DFT results

At the DFT (r2SCAN) level, an O atom (bonded to 1 In and 2 Ga; 3.35 Å from the defect) at interstitial H (charge +1; as a hydroxyl; nearest metals Ga at 2.3 Å, Ga at 2.4 Å, Ga at 2.7 Å, Ga at 2.8 Å and In at 2.9 Å) in amorphous InGaO_x (In/Ga = 1/1) (remark: not checked against measurements; a learned potential made the glass; without the cell's charged background, about 0.2 eV higher per unit of positive charge; with the core hole its sign may differ) shows an O 1s binding energy shift without final-state effects, relative to the O average in the defect-free film of 0.60 eV and an initial-state O 1s core-level shift (CLS) from the same atom's binding energy in the pristine structure of 0.25 eV. At the DFT (r2SCAN) level, an O atom (bonded to 2 Ga and 1 Zn; 3.58 Å from the defect) at interstitial H (charge -1; as a hydroxyl; nearest metals Ga at 2.3 Å, Ga at 2.5 Å, Ga at 2.6 Å, Zn at 2.7 Å and Ga at 2.9 Å) in amorphous GaZnO_x (Ga/Zn = 5/1) (remark: not checked against measurements; a learned potential made the glass; metals trap two of the electrons; without the cell's charged background, about 0.2 eV higher per unit of positive charge; with the core hole its sign may differ) shows an O 1s binding energy shift without final-state effects, relative to the O average in the defect-free film of -0.30 eV and an initial-state O 1s core-level shift (CLS) from the same atom's binding energy in the pristine structure of -0.34 eV. According to DFT (r2SCAN), an O atom (bonded to 1 In and 2 Ga; 2.91 Å from the defect) at interstitial H (charge +1; as a hydroxyl; nearest metals Ga at 2.5 Å, In at 2.6 Å, Ga at 2.7 Å, Ga at 2.8 Å and In at 3.2 Å) in amorphous InGaO_x (In/Ga = 1/2) (remark: not checked against measurements; a learned potential made the glass; without the cell's charged background, about 0.2 eV higher per unit of positive charge; with the core hole its sign may differ) has an O 1s binding energy shift without final-state effects, relative to the O average in the defect-free film of 0.70 eV and an initial-state O 1s core-level shift (CLS) from the same atom's binding energy in the pristine structure of 0.14 eV. According to DFT (r2SCAN), an O atom (bonded to 2 In and 2 Zn; 3.72 Å from the defect) at an O vacancy with one H 4.1 Å away (charge -1; as H on metal; the missing O was bonded to 2 In and 2 Zn; the metals nearest to the vacant site are Zn at 1.6 Å, In at 1.8 Å, In at 2.5 Å, In at 3.1 Å and Zn at 3.3 Å) in amorphous InZnO_x (In/Zn = 1/1) (remark: not checked against measurements; a learned potential made the glass; metals trap two of the electrons, and in HSE06 such forms are almost never as stable as charge +1; without the cell's charged background, about 0.2 eV higher per unit of positive charge; with the core hole its sign may differ) has an O 1s binding energy shift without final-state effects, relative to the O average in the defect-free film of 0.50 eV and an initial-state O 1s core-level shift (CLS) from the same atom's binding energy in the pristine structure of 0.03 eV. According to DFT (r2SCAN), an O atom (bonded to 1 In, 1 Ga and 1 Zn; 3.58 Å from the defect) at interstitial H (charge -1; as a hydroxyl; nearest metals In at 2.6 Å, In at 2.7 Å, Ga at 2.7 Å, In at 2.8 Å and In at 3.0 Å) in amorphous In-Ga-Zn oxide (In:Ga:Zn = 2:1:2) (remark: not checked against measurements; a learned potential made the glass; it may ionize in a larger cell; metals trap two of the electrons, and in HSE06 such forms are almost never as stable as charge +1; includes a lasting rearrangement of the glass; without the cell's charged background, about 0.2 eV higher per unit of positive charge; with the core hole its sign may differ) has an O 1s binding energy shift without final-state effects, relative to the O average in the defect-free film of -0.06 eV and an initial-state O 1s core-level shift (CLS) from the same atom's binding energy in the pristine structure of 0.21 eV. According to DFT (r2SCAN), an O atom (bonded to 1 In and 2 Ga; 2.53 Å from the defect) at an O vacancy (charge +2; the missing O was bonded to 2 Ga and 1 Zn; nearest metals Ga at 2.0 Å, Ga at 2.3 Å, Ga at 2.6 Å, Zn at 2.7 Å and In at 3.4 Å) in a-InGaZnO (In:Ga:Zn = 1:4:1) (remark: not checked against measurements; a learned potential made the glass; includes a lasting rearrangement of the glass; without the cell's charged background, about 0.2 eV higher per unit of positive charge; with the core hole its sign may differ) has an O 1s binding energy shift without final-state effects, relative to the O average in the defect-free film of 0.15 eV and an initial-state O 1s core-level shift (CLS) from the same atom's binding energy in the pristine structure of 0.43 eV. According to DFT (r2SCAN), an O atom (bonded to 3 Ga; 3.45 Å from the defect) at interstitial H (charge +1; as a hydroxyl; nearest metals Ga at 2.5 Å, In at 2.7 Å, In at 3.0 Å, Zn at 3.0 Å and Ga at 3.1 Å) in a-InGaZnO (In:Ga:Zn = 1:2:1) (remark: not checked against measurements; a learned potential made the glass; without the cell's charged background, about 0.2 eV higher per unit of positive charge; with the core hole its sign may differ) has an O 1s binding energy shift without final-state effects, relative to the O average in the defect-free film of 0.22 eV and an initial-state O 1s core-level shift (CLS) from the same atom's binding energy in the pristine structure of 0.19 eV. At the DFT (r2SCAN) level, an O atom (bonded to 1 In, 2 Ga and 1 Zn; 2.99 Å from the defect) at an O vacancy holding one H (charge -1; as H on metal; the missing O was bonded to 1 In, 1 Ga and 1 Zn; nearest metals Ga at 1.7 Å, Zn at 1.7 Å, In at 2.4 Å, Ga at 2.6 Å and In at 2.9 Å) in InGaZnO4 (amorphous) (remark: not checked against measurements; a learned potential made the glass; it may ionize in a larger cell; metals trap two of the electrons, and in HSE06 such forms are almost never as stable as charge +1; without the cell's charged background, about 0.2 eV higher per unit of positive charge; with the core hole its sign may differ) shows an O 1s binding energy shift without final-state effects, relative to the O average in the defect-free film of -0.31 eV and an initial-state O 1s core-level shift (CLS) from the same atom's binding energy in the pristine structure of -0.10 eV. At the DFT (r2SCAN) level, an O atom (bonded to 1 In and 3 Zn; 2.77 Å from the defect) at an O vacancy (charge 0; the missing O was bonded to 4 Zn; nearest metals Zn at 1.2 Å, Zn at 1.5 Å, Zn at 2.6 Å, Zn at 3.0 Å and Zn at 3.0 Å) in amorphous InZnO_x (In/Zn = 1/3) (remark: not checked against measurements; a learned potential made the glass; it may ionize in a larger cell; includes a lasting rearrangement of the glass; with the core hole its sign may differ) shows an O 1s binding energy shift without final-state effects, relative to the O average in the defect-free film of -0.31 eV and an initial-state O 1s core-level shift (CLS) from the same atom's binding energy in the pristine structure of -0.03 eV. At the DFT (r2SCAN) level, an O atom (bonded to 4 In; 3.89 Å from the defect) at two interstitial H from a split H2 (charge 0; as one H on metal and a hydroxyl; the metals nearest to either H are In at 1.8 Å, In at 2.6 Å, In at 2.6 Å, In at 2.6 Å and In at 2.7 Å) in a-InGaZnO (In:Ga:Zn = 4:1:1) (remark: not checked against measurements; a learned potential made the glass; with the core hole its sign may differ) shows an O 1s binding energy shift without final-state effects, relative to the O average in the defect-free film of -0.12 eV and an initial-state O 1s core-level shift (CLS) from the same atom's binding energy in the pristine structure of 0.12 eV. According to DFT (r2SCAN), an O atom (bonded to 2 In and 1 Ga; 3.59 Å from the defect) at interstitial H (charge -1; as H on metal; nearest metals In at 1.9 Å, In at 2.2 Å, Ga at 2.8 Å, Zn at 2.9 Å and In at 2.9 Å) in a-InGaZnO (In:Ga:Zn = 3:1:1) (remark: not checked against measurements; a learned potential made the glass; usually not the lowest form at this charge; without the cell's charged background, about 0.2 eV higher per unit of positive charge; with the core hole its sign may differ) has an O 1s binding energy shift without final-state effects, relative to the O average in the defect-free film of -0.03 eV and an initial-state O 1s core-level shift (CLS) from the same atom's binding energy in the pristine structure of 0.00 eV. According to DFT (r2SCAN), an O atom (bonded to 1 In and 2 Ga; 3.01 Å from the defect) at interstitial H (charge +1; as a hydroxyl; nearest metals In at 2.5 Å, In at 2.6 Å, Ga at 2.6 Å, In at 3.0 Å and In at 3.3 Å) in amorphous InGaO_x (In/Ga = 2/1) (remark: not checked against measurements; a learned potential made the glass; without the cell's charged background, about 0.2 eV higher per unit of positive charge; with the core hole its sign may differ) has an O 1s binding energy shift without final-state effects, relative to the O average in the defect-free film of -0.41 eV and an initial-state O 1s core-level shift (CLS) from the same atom's binding energy in the pristine structure of -0.03 eV. At the DFT (r2SCAN) level, an O atom (bonded to 3 In; to 2 In and 2 Zn without the defect; 2.24 Å from the defect) at interstitial H (charge +1; as a hydroxyl; nearest metals In at 2.5 Å, In at 2.5 Å, In at 2.6 Å, In at 2.7 Å and In at 3.5 Å) in amorphous In-Zn oxide (In:Zn = 1:2) (remark: not checked against measurements; a learned potential made the glass; includes a lasting rearrangement of the glass; without the cell's charged background, about 0.2 eV higher per unit of positive charge; with the core hole its sign may differ) shows an O 1s binding energy shift without final-state effects, relative to the O average in the defect-free film of -0.17 eV and an initial-state O 1s core-level shift (CLS) from the same atom's binding energy in the pristine structure of -0.04 eV. At the DFT (r2SCAN) level, an O atom (bonded to 2 In and 2 Zn; 2.98 Å from the defect) at interstitial H (charge -1; as H on metal; nearest metals Zn at 1.7 Å, In at 1.9 Å, Zn at 2.6 Å, In at 3.2 Å and In at 3.3 Å) in amorphous In-Ga-Zn oxide (In:Ga:Zn = 5:1:3) (remark: not checked against measurements; a learned potential made the glass; usually not the lowest form at this charge; includes a lasting rearrangement of the glass; without the cell's charged background, about 0.2 eV higher per unit of positive charge; with the core hole its sign may differ) shows an O 1s binding energy shift without final-state effects, relative to the O average in the defect-free film of -0.12 eV and an initial-state O 1s core-level shift (CLS) from the same atom's binding energy in the pristine structure of -0.03 eV. According to DFT (r2SCAN), an O atom (bonded to 3 Ga; 2.68 Å from the defect) at an O vacancy holding two H (charge 0; as two H on metals; the missing O was bonded to 2 Ga and 1 Zn; nearest metals Ga at 1.7 Å, Ga at 2.9 Å, Ga at 3.1 Å, Zn at 3.6 Å and Ga at 3.7 Å) in amorphous Ga-Zn oxide (Ga:Zn = 1:1) (remark: not checked against measurements; a learned potential made the glass; includes a lasting rearrangement of the glass; with the core hole its sign may differ) has an O 1s binding energy shift without final-state effects, relative to the O average in the defect-free film of 0.91 eV and an initial-state O 1s core-level shift (CLS) from the same atom's binding energy in the pristine structure of 0.16 eV. According to DFT (r2SCAN), an O atom (bonded to 1 Ga and 2 Zn; 3.44 Å from the defect) at an O vacancy (charge 0; the missing O was bonded to 2 Ga and 1 Zn; nearest metals Ga at 1.6 Å, Zn at 1.8 Å, Ga at 2.3 Å, Ga at 2.5 Å and Zn at 3.4 Å) in amorphous GaZnO_x (Ga/Zn = 2/1) (remark: not checked against measurements; a learned potential made the glass; with the core hole its sign may differ) has an O 1s binding energy shift without final-state effects, relative to the O average in the defect-free film of -0.65 eV and an initial-state O 1s core-level shift (CLS) from the same atom's binding energy in the pristine structure of -0.02 eV. According to DFT (r2SCAN), an O atom (bonded to 4 Zn; 3.13 Å from the defect) at interstitial H (charge -1; as a hydroxyl; nearest metals Zn at 2.4 Å, Zn at 2.6 Å, Zn at 2.6 Å, Zn at 2.6 Å and Zn at 2.7 Å) in amorphous Ga-Zn oxide (Ga:Zn = 1:2) (remark: not checked against measurements; a learned potential made the glass; metals trap two of the electrons, and in HSE06 such forms are almost never as stable as charge +1; includes a lasting rearrangement of the glass; without the cell's charged background, about 0.2 eV higher per unit of positive charge; with the core hole its sign may differ) has an O 1s binding energy shift without final-state effects, relative to the O average in the defect-free film of 0.10 eV and an initial-state O 1s core-level shift (CLS) from the same atom's binding energy in the pristine structure of 0.05 eV. At the DFT (r2SCAN) level, an O atom (bonded to 4 In; 3.53 Å from the defect) at interstitial H (charge -1; as a hydroxyl; nearest metals In at 2.6 Å, In at 2.6 Å, In at 3.0 Å, In at 3.0 Å and Ga at 3.2 Å) in amorphous InGaO_x (In/Ga = 3/1) (remark: not checked against measurements; a learned potential made the glass; it may ionize in a larger cell; metals trap two of the electrons, and in HSE06 such forms are almost never as stable as charge +1; includes a lasting rearrangement of the glass; without the cell's charged background, about 0.2 eV higher per unit of positive charge; with the core hole its sign may differ) shows an O 1s binding energy shift without final-state effects, relative to the O average in the defect-free film of 0.18 eV and an initial-state O 1s core-level shift (CLS) from the same atom's binding energy in the pristine structure of 0.04 eV. According to DFT (r2SCAN), an O atom (bonded to 3 In; 3.75 Å from the defect) at an O vacancy holding two H (charge +2; as one H on metal and a hydroxyl; the missing O was bonded to 3 In; nearest metals In at 1.9 Å, In at 2.2 Å, In at 2.7 Å, In at 3.1 Å and In at 3.3 Å) in amorphous InZnO_x (In/Zn = 5/1) (remark: not checked against measurements; a learned potential made the glass; without the cell's charged background, about 0.2 eV higher per unit of positive charge; with the core hole its sign may differ) has an O 1s binding energy shift without final-state effects, relative to the O average in the defect-free film of -0.56 eV and an initial-state O 1s core-level shift (CLS) from the same atom's binding energy in the pristine structure of 0.01 eV. According to DFT (r2SCAN), an O atom (bonded to 2 In and 2 Zn; 3.70 Å from the defect) at interstitial H (charge +1; as a hydroxyl; nearest metals Zn at 2.4 Å, Zn at 2.5 Å, In at 2.6 Å, Zn at 2.6 Å and Zn at 3.0 Å) in amorphous InZnO_x (In/Zn = 2/1) (remark: not checked against measurements; a learned potential made the glass; without the cell's charged background, about 0.2 eV higher per unit of positive charge; with the core hole its sign may differ) has an O 1s binding energy shift without final-state effects, relative to the O average in the defect-free film of 0.38 eV and an initial-state O 1s core-level shift (CLS) from the same atom's binding energy in the pristine structure of 0.27 eV. According to DFT (r2SCAN), an O atom (bonded to 1 Ga and 3 Zn; 3.70 Å from the defect) at an O vacancy (charge 0; the missing O was bonded to 1 Ga and 3 Zn; nearest metals Zn at 1.5 Å, Ga at 2.2 Å, Zn at 2.4 Å, Zn at 2.6 Å and Ga at 3.1 Å) in a-InGaZnO (In:Ga:Zn = 1:3:6) (remark: not checked against measurements; a learned potential made the glass; it may ionize in a larger cell; with the core hole its sign may differ) has an O 1s binding energy shift without final-state effects, relative to the O average in the defect-free film of 0.74 eV and an initial-state O 1s core-level shift (CLS) from the same atom's binding energy in the pristine structure of 0.08 eV. At the DFT (r2SCAN) level, an O atom (bonded to 3 Zn; 3.03 Å from the defect) at an O vacancy holding one H (charge -1; as H on metal; the missing O was bonded to 2 In and 2 Zn; nearest metals Zn at 1.5 Å, In at 1.7 Å, Zn at 2.1 Å, In at 2.5 Å and In at 3.5 Å) in a-InGaZnO (In:Ga:Zn = 2:1:3) (remark: not checked against measurements; a learned potential made the glass; it may ionize in a larger cell; metals trap two of the electrons, and in HSE06 such forms are almost never as stable as charge +1; without the cell's charged background, about 0.2 eV higher per unit of positive charge; with the core hole its sign may differ) shows an O 1s binding energy shift without final-state effects, relative to the O average in the defect-free film of -0.82 eV and an initial-state O 1s core-level shift (CLS) from the same atom's binding energy in the pristine structure of -0.16 eV. According to DFT (r2SCAN), an O atom (bonded to 4 Zn; 3.08 Å from the defect) at interstitial H (charge -1; as H on metal; nearest metals Zn at 1.7 Å, Zn at 1.8 Å, Zn at 2.9 Å, Zn at 3.0 Å and Ga at 3.1 Å) in amorphous GaZnO_x (Ga/Zn = 1/5) (remark: not checked against measurements; a learned potential made the glass; usually not the lowest form at this charge; without the cell's charged background, about 0.2 eV higher per unit of positive charge; with the core hole its sign may differ) has an O 1s binding energy shift without final-state effects, relative to the O average in the defect-free film of -0.28 eV and an initial-state O 1s core-level shift (CLS) from the same atom's binding energy in the pristine structure of 0.07 eV. At the DFT (r2SCAN) level, an O atom (bonded to 4 Zn; 3.36 Å from the defect) at an O vacancy with one H 4.0 Å away (charge -1; as H on metal; the missing O was bonded to 4 Zn; the metals nearest to the vacant site are In at 1.9 Å, Zn at 2.0 Å, Zn at 2.0 Å, Zn at 2.0 Å and In at 3.2 Å) in amorphous In-Zn oxide (In:Zn = 1:5) (remark: not checked against measurements; a learned potential made the glass; it may ionize in a larger cell; metals trap two of the electrons, and in HSE06 such forms are almost never as stable as charge +1; without the cell's charged background, about 0.2 eV higher per unit of positive charge; with the core hole its sign may differ) shows an O 1s binding energy shift without final-state effects, relative to the O average in the defect-free film of -0.16 eV and an initial-state O 1s core-level shift (CLS) from the same atom's binding energy in the pristine structure of -0.15 eV. At the DFT (r2SCAN) level, an O atom (bonded to 2 In and 1 Ga; to 2 In and 2 Ga without the defect; 3.37 Å from the defect) at interstitial H (charge -1; as a hydroxyl; nearest metals Ga at 2.4 Å, In at 2.8 Å, In at 3.0 Å, In at 3.2 Å and Ga at 3.2 Å) in amorphous In-Ga-Zn oxide (In:Ga:Zn = 3:2:1) (remark: not checked against measurements; a learned potential made the glass; it may ionize in a larger cell; metals trap two of the electrons, and in HSE06 such forms are almost never as stable as charge +1; includes a lasting rearrangement of the glass; without the cell's charged background, about 0.2 eV higher per unit of positive charge; with the core hole its sign may differ) shows an O 1s binding energy shift without final-state effects, relative to the O average in the defect-free film of -0.58 eV and an initial-state O 1s core-level shift (CLS) from the same atom's binding energy in the pristine structure of -0.71 eV. According to DFT (r2SCAN), an O atom (bonded to 1 In and 3 Zn; 2.59 Å from the defect) at interstitial H (charge -1; as a hydroxyl; nearest metals Zn at 2.3 Å, Zn at 2.7 Å, Zn at 2.7 Å, Ga at 2.8 Å and In at 2.8 Å) in a-InGaZnO (In:Ga:Zn = 1:1:4) (remark: not checked against measurements; a learned potential made the glass; metals trap two of the electrons, and in HSE06 such forms are almost never as stable as charge +1; includes a lasting rearrangement of the glass; without the cell's charged background, about 0.2 eV higher per unit of positive charge; with the core hole its sign may differ) has an O 1s binding energy shift without final-state effects, relative to the O average in the defect-free film of -0.18 eV and an initial-state O 1s core-level shift (CLS) from the same atom's binding energy in the pristine structure of 0.01 eV. According to DFT (r2SCAN), an O atom (bonded to 3 Ga; 3.14 Å from the defect) at interstitial H (charge +1; as a hydroxyl; nearest metals Ga at 2.3 Å, Ga at 2.4 Å, Ga at 2.7 Å, Ga at 2.7 Å and Ga at 3.0 Å) in amorphous Ga2O3 (remark: not checked against measurements; a learned potential made the glass; without the cell's charged background, about 0.2 eV higher per unit of positive charge; with the core hole its sign may differ) has an O 1s binding energy shift without final-state effects, relative to the O average in the defect-free film of -0.11 eV and an initial-state O 1s core-level shift (CLS) from the same atom's binding energy in the pristine structure of 0.05 eV. At the DFT (r2SCAN) level, an O atom (bonded to 1 In and 3 Ga; 3.82 Å from the defect) at an O vacancy (charge +2; the missing O was bonded to 1 In and 2 Ga; nearest metals Ga at 2.2 Å, In at 2.2 Å, Ga at 2.8 Å, Zn at 3.0 Å and In at 3.1 Å) in a-InGaZnO (In:Ga:Zn = 2:3:1) (remark: not checked against measurements; a learned potential made the glass; without the cell's charged background, about 0.2 eV higher per unit of positive charge; with the core hole its sign may differ) shows an O 1s binding energy shift without final-state effects, relative to the O average in the defect-free film of 0.31 eV and an initial-state O 1s core-level shift (CLS) from the same atom's binding energy in the pristine structure of 0.34 eV. According to DFT (r2SCAN), an O atom (bonded to 1 Ga and 2 Zn; 2.82 Å from the defect) at an O vacancy holding one H (charge -1; as H on metal; the missing O was bonded to 1 Ga and 2 Zn; nearest metals Zn at 1.6 Å, Ga at 1.7 Å, Zn at 2.1 Å, Zn at 3.2 Å and Ga at 3.3 Å) in a-InGaZnO (In:Ga:Zn = 1:1:2) (remark: not checked against measurements; a learned potential made the glass; it may ionize in a larger cell; metals trap two of the electrons, and in HSE06 such forms are almost never as stable as charge +1; without the cell's charged background, about 0.2 eV higher per unit of positive charge; with the core hole its sign may differ) has an O 1s binding energy shift without final-state effects, relative to the O average in the defect-free film of -0.32 eV and an initial-state O 1s core-level shift (CLS) from the same atom's binding energy in the pristine structure of 0.02 eV. According to DFT (r2SCAN), an O atom (bonded to 3 In; to 4 In without the defect; 3.04 Å from the defect) at interstitial H (charge -1; as H on metal; nearest metals In at 1.9 Å, In at 2.1 Å, In at 2.9 Å, In at 3.3 Å and In at 3.4 Å) in In2O3 (amorphous) (remark: not checked against measurements; a learned potential made the glass; usually not the lowest form at this charge; without the cell's charged background, about 0.2 eV higher per unit of positive charge; with the core hole its sign may differ) has an O 1s binding energy shift without final-state effects, relative to the O average in the defect-free film of -0.28 eV and an initial-state O 1s core-level shift (CLS) from the same atom's binding energy in the pristine structure of -0.29 eV. At the DFT (r2SCAN) level, an O atom (bonded to 4 In; 2.57 Å from the defect) at an O vacancy holding two H (charge +2; as one H on metal and a hydroxyl; the missing O was bonded to 2 Ga and 1 Zn; nearest metals Ga at 1.8 Å, Zn at 1.9 Å, Ga at 2.8 Å, Ga at 3.2 Å and In at 3.5 Å) in a-InGaZnO (In:Ga:Zn = 10:1:1) (remark: not checked against measurements; a learned potential made the glass; without the cell's charged background, about 0.2 eV higher per unit of positive charge; with the core hole its sign may differ) shows an O 1s binding energy shift without final-state effects, relative to the O average in the defect-free film of 0.09 eV and an initial-state O 1s core-level shift (CLS) from the same atom's binding energy in the pristine structure of -0.04 eV. At the DFT (r2SCAN) level, an O atom (bonded to 1 In and 2 Ga; 2.38 Å from the defect) at an O vacancy holding one H (charge +1; as H on metal; the missing O was bonded to 4 Ga; nearest metals Ga at 1.9 Å, Ga at 2.1 Å, Ga at 2.5 Å, Ga at 2.7 Å and Ga at 3.0 Å) in amorphous InGaO_x (In/Ga = 1/5) (remark: not checked against measurements; a learned potential made the glass; the structure isn't a minimum in HSE06; includes a lasting rearrangement of the glass; without the cell's charged background, about 0.2 eV higher per unit of positive charge; with the core hole its sign may differ) shows an O 1s binding energy shift without final-state effects, relative to the O average in the defect-free film of -0.09 eV and an initial-state O 1s core-level shift (CLS) from the same atom's binding energy in the pristine structure of 0.19 eV.